First-principles data

tetragonal LiAl₂In₃S₄Se₄ (P-4, No. 81); PBEsol; conduction-band effective mass: 0.19 m0
cubic ScAu (Pm-3m, No. 221), (110) surface, 19.0 Å film; r2SCAN; work function φ: 3.71 eV
orthorhombic Rh₂B (Pnma, No. 62), (010) surface, 7.5 Å film; r2SCAN; γ_surf: 2.04 J/m^2
Nb2PtAl3 (P63/mmc), (10-10) surface, 9.0 Å film; HSE06; electronic DOS in a window of about ±0.2 eV centered on the Fermi energy: 0.470 states/eV per atom
Cu3Au-type MnNi₃, (311) surface, 6.3 Å film; r2SCAN; electronic DOS in a window of about ±0.2 eV centered on the Fermi energy: 0.713 states/eV per atom; spin polarisation in the vicinity of the Fermi level: -54.33 %; highest spin magnetic moment among all atomic sites: 4.082 μ_B
hexagonal Mg₆YAg₄ (P-6m2, No. 187), substitutional In on the Mg site (InMg) (13-fold site), 1 in 18; r2SCAN; electronic DOS in a window of about ±0.4 eV centered on the Fermi energy: 0.406 states/eV per atom
Ba3Cu2O6 (I4/mmm), (101) surface, 7.7 Å film; PBEsol; γ_surf: 0.70 J/m^2
rhombohedral aluminum carbide, substitutional Mn on the Al site (MnAl) (site 2 of 2), 1 in 16; SCAN (remark: doubtful: it includes the strain energy of another functional's geometry); ΔE_sub: 1.55 eV
γ-gallium selenide (R3m, No. 160), substitutional Ru on the Se site (RuSe) (site 2 of 2), 1 in 14; B1WC; total magnetic moment per cell: 2 μ_B; highest spin magnetic moment among all atomic sites: 1.752 μ_B
rhombohedral CuInO₃ (R3m, No. 160), (11-20) surface, 10.2 Å film; HSE06 (remark: doubtful: it includes the strain energy of another functional's geometry); γ_surf: 0.37 J/m^2
4Ha-tantalum diselenide, substitutional O on the Se site (OSe) (site 3 of 4), 12.5% O; r2SCAN+D3(BJ); electronic DOS in a window of about ±0.4 eV centered on the Fermi energy: 0.627 states/eV per atom
tetragonal Ba₂Ca₂As₂O (I4/mmm, No. 139), substitutional Ge on the As site (GeAs), 1 in 10; PBE0-1/3 (remark: doubtful); calculated largest gap near EF: 1.665 eV